According to PBEsol on r²SCAN+rVV10 geometries, Ruddlesden-Popper Sr2ZrO4 ((001) film at 0% biaxial strain, space group P42/ncm, the ideal Ruddlesden-Popper cell's axes a ≤ b) (remark: not checked against measurements) has a ⟨Z*aa⟩ of O of -2.64 e, a bb component of the Born effective charge tensor averaged over O sites of -2.64 e and a mean cc component of the Born effective charge tensor of O of -2.56 e.
According to PBEsol on r²SCAN+rVV10 geometries, a rutile TiO2/SiO2 (101) superlattice (1 and 3 cation planes in turn, stress-free, space group P21, the ideal rutile cell's axes) (remark: not checked against measurements) has a ⟨Z*aa⟩ of O of -2.22 e, a bb component of the Born effective charge tensor averaged over O sites of -2.24 e and a mean cc component of the Born effective charge tensor of O of -2.37 e.
At the PBEsol on r²SCAN+rVV10 geometries level, rutile TiO2 with 1 Al for Ti and 1 interstitial H in 8 formula units (lowest arrangement found, (101) film clamped to the lattice of IrO2, space group P1, the ideal rutile cell's axes) (remark: not checked against measurements; for one orientation of the dopants) shows a ⟨Z*aa⟩ of O of -2.92 e, a bb component of the Born effective charge tensor averaged over O sites of -2.75 e, a mean cc component of the Born effective charge tensor of O of -3.31 e, a ⟨Z*aa⟩ of H of 0.61 e, a bb component of the Born effective charge tensor averaged over H sites of 0.88 e and a mean cc component of the Born effective charge tensor of H of 0.42 e.
At the PBEsol on r²SCAN+rVV10 geometries level, lanthanum-doped TiO2 anatase with interstitial hydrogen (1 La in place of Ti and 1 H_int in 16 formula units) (lowest arrangement found, stress-free, space group Pm, the ideal anatase cell's axes a ≤ b) (remark: not checked against measurements) shows a ⟨Z*aa⟩ of O of -3.10 e, a bb component of the Born effective charge tensor averaged over O sites of -3.05 e, a mean cc component of the Born effective charge tensor of O of -2.72 e, a ⟨Z*aa⟩ of H of 0.67 e, a bb component of the Born effective charge tensor averaged over H sites of 0.42 e and a mean cc component of the Born effective charge tensor of H of 0.38 e.
According to PBEsol on r²SCAN+rVV10 geometries, a rutile TiO2/SiO2 (100) superlattice (7 and 1 cation planes in turn, stress-free, space group P2/m, the ideal rutile cell's axes) (remark: not checked against measurements) has a ⟨Z*aa⟩ of O of -2.89 e, a bb component of the Born effective charge tensor averaged over O sites of -2.85 e and a mean cc component of the Born effective charge tensor of O of -3.60 e.
At the PBEsol on r²SCAN+rVV10 geometries level, the anatase polymorph of TiO2 with 1 O-site vacancy and substitution of 2 Ti by Al per 8 formula units (lowest arrangement found, (101) film at 0% biaxial strain, space group P-1, the ideal anatase cell's axes) (remark: not checked against measurements; the anatase cell is partly reconstructed; for one orientation of the dopants) shows a ⟨Z*aa⟩ of O of -2.50 e, a bb component of the Born effective charge tensor averaged over O sites of -2.43 e and a mean cc component of the Born effective charge tensor of O of -2.46 e.
According to GGA-PBEsol, a rutile cell of 8 TiO2 formula units with 4 Ti replaced with Y and 2 O atoms removed (lowest arrangement found, stress-free, space group P1, the ideal rutile cell's axes a ≤ b) (remark: not checked against measurements; the rutile cell is probably only metastable) has a ⟨Z*aa⟩ of O of -2.29 e, a bb component of the Born effective charge tensor averaged over O sites of -2.38 e and a mean cc component of the Born effective charge tensor of O of -2.48 e.
At the PBEsol on r²SCAN+rVV10 geometries level, TiO2 in the rutile structure with Sc on 2 of the Ti sites and F on 2 of the O sites in 8 formula units (lowest arrangement found, stress-free, space group P1, the ideal rutile cell's axes a ≤ b) (remark: not checked against measurements) shows a ⟨Z*aa⟩ of O of -2.75 e, a bb component of the Born effective charge tensor averaged over O sites of -2.75 e, a mean cc component of the Born effective charge tensor of O of -3.27 e, a ⟨Z*aa⟩ of F of -1.63 e, a bb component of the Born effective charge tensor averaged over F sites of -1.57 e and a mean cc component of the Born effective charge tensor of F of -1.76 e.
According to PBEsol on r²SCAN+rVV10 geometries, a rutile TiO2/ZrO2 (101) superlattice (2 and 1 cation planes in turn, stress-free, space group P21/c, the ideal rutile cell's axes) (remark: not checked against measurements; the rutile cell can't hold a distortion that may lower it) has a ⟨Z*aa⟩ of O of -2.89 e, a bb component of the Born effective charge tensor averaged over O sites of -3.02 e and a mean cc component of the Born effective charge tensor of O of -3.51 e.
According to PBEsol on r²SCAN+rVV10 geometries, perovskite-type SrTiO3 in which lanthanum replaces 1 of the strontium atoms and scandium replaces 1 of the titanium atoms in 8 formula units (one quasi-random cell, stress-free, space group R3, pseudocubic axes a ≤ b ≤ c) (remark: not checked against measurements) has a ⟨Z*aa⟩ of O of -3.07 e, a bb component of the Born effective charge tensor averaged over O sites of -3.07 e and a mean cc component of the Born effective charge tensor of O of -3.07 e.
At the PBEsol on r²SCAN+rVV10 geometries level, RP-structured Sr5Ti4O13 ((001) film at 0% biaxial strain, space group Ccce, the ideal Ruddlesden-Popper cell's axes a ≤ b) (remark: not checked against measurements) shows a ⟨Z*aa⟩ of O of -3.16 e, a bb component of the Born effective charge tensor averaged over O sites of -3.16 e and a mean cc component of the Born effective charge tensor of O of -2.99 e.
At the PBEsol on r²SCAN+rVV10 geometries level, a rutile TiO2/GeO2 (101) superlattice (2 and 1 cation planes in turn, stress-free, space group P21/c, the ideal rutile cell's axes) (remark: not checked against measurements) shows a ⟨Z*aa⟩ of O of -2.59 e, a bb component of the Born effective charge tensor averaged over O sites of -2.69 e and a mean cc component of the Born effective charge tensor of O of -3.09 e.
According to PBEsol on r²SCAN+rVV10 geometries, rock-salt MgO with 8 Be for Mg in 16 formula units (one quasi-random cell, stress-free, space group P1, pseudocubic axes a ≤ b ≤ c) (remark: not checked against measurements; the rock-salt cell is probably only metastable) has a ⟨Z*aa⟩ of O of -1.91 e, a bb component of the Born effective charge tensor averaged over O sites of -1.89 e and a mean cc component of the Born effective charge tensor of O of -1.91 e.
According to PBEsol on r²SCAN+rVV10 geometries, perovskite-structured SrZrO3 ((001) film at 0% biaxial strain, space group Pnma, pseudocubic axes a ≤ b) (remark: not checked against measurements) has a ⟨Z*aa⟩ of O of -2.82 e, a bb component of the Born effective charge tensor averaged over O sites of -2.80 e and a mean cc component of the Born effective charge tensor of O of -2.82 e.
According to PBEsol on r²SCAN+rVV10 geometries, rutile TiO2 with 7 Ti replaced by Sn in a supercell of 8 formula units (one quasi-random cell, stress-free, space group Immm, the ideal rutile cell's axes a ≤ b) (remark: not checked against measurements) has a ⟨Z*aa⟩ of O of -2.19 e, a bb component of the Born effective charge tensor averaged over O sites of -2.19 e and a mean cc component of the Born effective charge tensor of O of -2.45 e.
According to PBEsol on r²SCAN+rVV10 geometries, a rutile cell of 8 TiO2 formula units with 2 Ti replaced with Ca and 2 O atoms removed (lowest arrangement found, stress-free, space group Ima2, the ideal rutile cell's axes a ≤ b) (remark: not checked against measurements; the rutile cell is probably only metastable; the rutile cell is partly reconstructed) has a ⟨Z*aa⟩ of O of -2.47 e, a bb component of the Born effective charge tensor averaged over O sites of -2.47 e and a mean cc component of the Born effective charge tensor of O of -2.82 e.
According to PBEsol on r²SCAN+rVV10 geometries, a (100) superlattice of rutile TiO2 and HfO2 (1 and 1 cation planes in turn, stress-free, space group Cmm2, the ideal rutile cell's axes) (remark: not checked against measurements) has a ⟨Z*aa⟩ of O of -2.85 e, a bb component of the Born effective charge tensor averaged over O sites of -2.85 e and a mean cc component of the Born effective charge tensor of O of -3.06 e.
According to PBEsol on r²SCAN+rVV10 geometries, perovskite-structured BaSnO3 ((001) film at -2% biaxial strain, space group I4/mcm, pseudocubic axes a ≤ b) (remark: not checked against measurements) has a ⟨Z*aa⟩ of O of -2.39 e, a bb component of the Born effective charge tensor averaged over O sites of -2.39 e and a mean cc component of the Born effective charge tensor of O of -2.42 e.
According to PBEsol on r²SCAN+rVV10 geometries, a (100) superlattice of rutile TiO2 and SiO2 (3 and 3 cation planes in turn, stress-free, space group P2/m, the ideal rutile cell's axes) (remark: not checked against measurements) has a ⟨Z*aa⟩ of O of -2.38 e, a bb component of the Born effective charge tensor averaged over O sites of -2.34 e and a mean cc component of the Born effective charge tensor of O of -2.95 e.
According to PBEsol on r²SCAN+rVV10 geometries, TiO2 in the rutile structure with Y on 2 of the Ti sites and 1 O site left vacant in 8 formula units (lowest arrangement found, (101) film clamped to the lattice of RuO2, space group P1, the ideal rutile cell's axes) (remark: not checked against measurements; the rutile cell is partly reconstructed) has a ⟨Z*aa⟩ of O of -2.64 e, a bb component of the Born effective charge tensor averaged over O sites of -2.63 e and a mean cc component of the Born effective charge tensor of O of -2.89 e.
At the PBEsol on r²SCAN+rVV10 geometries level, Ruddlesden-Popper Sr3Ti2O7 with 1 K_Sr + 1 Ta_Ti in a supercell of 2 formula units (lowest arrangement found, stress-free, space group Amm2, the ideal Ruddlesden-Popper cell's axes a ≤ b) (remark: not checked against measurements) shows a ⟨Z*aa⟩ of O of -3.00 e, a bb component of the Born effective charge tensor averaged over O sites of -3.00 e and a mean cc component of the Born effective charge tensor of O of -2.68 e.
At the PBEsol on r²SCAN+rVV10 geometries level, (In, Sb) co-doped rutile TiO2 with 4 In and 4 Sb on Ti sites in 8 formula units (lowest arrangement found, stress-free, space group P-421m, the ideal rutile cell's axes a ≤ b) (remark: not checked against measurements) shows a ⟨Z*aa⟩ of O of -2.06 e, a bb component of the Born effective charge tensor averaged over O sites of -2.06 e and a mean cc component of the Born effective charge tensor of O of -2.21 e.
According to PBEsol on r²SCAN+rVV10 geometries, a perovskite (SrTiO3)_4 cell with Sc occupying 1 and Nb occupying 1 of the Ti positions (lowest arrangement found, stress-free, space group P1, pseudocubic axes a ≤ b ≤ c) (remark: not checked against measurements) has a ⟨Z*aa⟩ of O of -2.96 e, a bb component of the Born effective charge tensor averaged over O sites of -2.96 e and a mean cc component of the Born effective charge tensor of O of -3.05 e.
At the PBEsol on r²SCAN+rVV10 geometries level, a perovskite (SrTiO3)_4 cell with Zn occupying 1 and Ta occupying 2 of the Ti positions (lowest arrangement found, stress-free, space group P1, pseudocubic axes a ≤ b ≤ c) (remark: not checked against measurements) shows a ⟨Z*aa⟩ of O of -2.84 e, a bb component of the Born effective charge tensor averaged over O sites of -2.82 e and a mean cc component of the Born effective charge tensor of O of -2.87 e.